Calculated properties

The (010) surface of MgCu2O3 in Pmmn (14.3 Å film) was studied in PET-OMat-S (machine-learned potential), where its surface formation energy equals 1.27 J/m2.

the Mn2ZnAl (1 1 0) surface in P4/mmm, #123 (7.7 Å film) was studied in PET-OMat-S (machine-learned potential), where its surface formation energy equals 1.67 J/m2.

Within PBEsol, the VNbO4 (1 1 0) surface in I4_1md, #109 (9.4 Å film) is found to have a surface formation energy of 1.02 J/m2.

the magnesium ditantalate (0 1 0) surface in Pmn2_1, #31 (11.0 Å film) was studied in PBEsol, where its surface formation energy equals 1.18 J/m2.

The (11-20) surface of HgZnSeTe in P3m1 (4.3 Å film) was studied in PBEsol, where its surface formation energy equals 0.20 J/m2.

Within PBEsol, the Cd3SSeTe (11-20) surface in P3m1, #156 (8.7 Å film) is found to have a surface formation energy of 0.28 J/m2.

Within PET-OMat-S (machine-learned potential), the Ga2Al2SbAs3 (11-20) surface in R3m, #160 (10.4 Å film) is found to have a surface formation energy of 0.55 J/m2.

When Ti (P63/mmc) is measured, the mean surface energy is 1.7 J/m². Within PBEsol, the alpha-titanium (11-20) surface in P6_3/mmc, #194 (8.7 Å film) is found to have a surface formation energy of 2.07 J/m2.

Within PET-OMat-S (machine-learned potential), the scheelite-type zirconium orthogermanate (0 0 1) surface (10.7 Å film) is found to have a surface formation energy of 0.85 J/m2.

Within PBEsol, the (010) surface of Si2N2O in Cmc21 (8.3 Å film) (remark: doubtful: it includes the strain energy of another functional's geometry) is found to have a surface formation energy of 2.18 J/m2.

the ZrTiC (11-20) surface in R3m, #160 (8.0 Å film) was studied in PET-OMAD-S (machine-learned potential), where its surface formation energy equals 2.45 J/m2.

The (11-20) surface of alpha-LiAlO2 in R-3m (8.5 Å film) was studied in PBEsol (remark: doubtful: it includes the strain energy of another functional's geometry), where its surface formation energy equals 2.15 J/m2.

Experiment gives Co (phase not stated) a mean surface energy of 1.95 J/m² (at melting point). Within EAM (force field), the dhcp cobalt metal (0001) surface (14.1 Å film) is found to have a surface formation energy of 2.31 J/m2.

the Mg4CdO5 (0 1 0) surface in Immm, #71 (8.6 Å film) was studied in MACE-MPA-0 (machine-learned potential), where its surface formation energy equals 0.58 J/m2.

Within PET-OMat-S (machine-learned potential), the In2NP (11-20) surface in P3m1, #156 (5.7 Å film) is found to have a surface formation energy of 0.55 J/m2.

The (11-20) surface of HgZnS2 in R3m (7.9 Å film) was studied in Stillinger-Weber (force field), where its surface formation energy equals 0.87 J/m2.

Within PW91, the WMoSi4 (1 1 0) surface in P4/mmm, #123 (9.0 Å film) (remark: doubtful: it includes the strain energy of another functional's geometry) is found to have a surface formation energy of 2.15 J/m2.

Within PBEsol, the (110) surface of γ-TiAl in P4/mmm (12.0 Å film) (remark: doubtful: it includes the strain energy of another functional's geometry) is found to have a surface formation energy of 1.82 J/m2.

The (100) surface of AgCuPdSn in Pmn21 (9.0 Å film) was studied in PBEsol, where its surface formation energy equals 1.02 J/m2.

The (100) surface of GaAl4Sb5 in Imm2 (8.7 Å film) was studied in LDA (remark: doubtful: it includes the strain energy of another functional's geometry), where its surface formation energy equals 0.69 J/m2.

Within r2SCAN, the Cd5SeTe4 (11-20) surface in R3m, #160 (9.2 Å film) (remark: doubtful: it includes the strain energy of another functional's geometry) is found to have a surface formation energy of 0.26 J/m2.

The (010) surface of CoNiGe2 in Pmn21 (21.3 Å film) was studied in PBE, where its surface formation energy equals 2.09 J/m2.

Within RPBE, the YInN2 (1 1 0) surface in P4/mmm, #123 (9.5 Å film) (remark: doubtful: it includes the strain energy of another functional's geometry) is found to have a surface formation energy of 0.58 J/m2.

Within PET-MAD-S 1.6 (machine-learned potential), the magnesium germanium nitride (11-20) surface in P3m1, #156 (6.4 Å film) is found to have a surface formation energy of 1.30 J/m2.

The (11-20) surface of CoAgCu2 in P-6m2 (5.2 Å film) was studied in EAM (force field), where its surface formation energy equals 1.46 J/m2.

Within PBEsol, the Li3InGa (11-20) surface in R3m, #160 (6.9 Å film) (remark: doubtful: it includes the strain energy of another functional's geometry) is found to have a surface formation energy of 0.78 J/m2.

the tetragonal silver gallium disulfide (1 1 0) surface (4.1 Å film) was studied in rSCAN (remark: doubtful: it includes the strain energy of another functional's geometry), where its surface formation energy equals 0.39 J/m2.

Within PBE+rVV10L, the zinc blende indium mononitride (1 1 0) surface (16.1 Å film) (remark: doubtful: it includes the strain energy of another functional's geometry) is found to have a surface formation energy of 1.51 J/m2.

Within LDA, the MnP-type nickel monogermanide (0 0 1) surface (5.7 Å film) (remark: doubtful: it includes the strain energy of another functional's geometry) is found to have a surface formation energy of 1.86 J/m2.

In the lab, Fe (phase not stated) shows a mean surface energy of 1.95 J/m² (solid-vapor surface). Within PBE, the elemental iron (1 1 1) surface in Fm-3m, #225 (5.9 Å film) (remark: doubtful: it includes the strain energy of another functional's geometry) is found to have a surface formation energy of 2.53 J/m2.

Measurements on TiO2 (rutile, P42/mnm) find a mean surface energy of 2.2 J/m² (anhydrous surface). the baddeleyite-type titanium(IV) oxide (0 0 1) surface (9.9 Å film) was studied in MACE-MPA-0 (machine-learned potential), where its surface formation energy equals 0.42 J/m2.

the HfZr2Ti3N6 (1 0 0) surface in C2/m, #12 (4.7 Å film) was studied in PBEsol, where its surface formation energy equals 2.89 J/m2.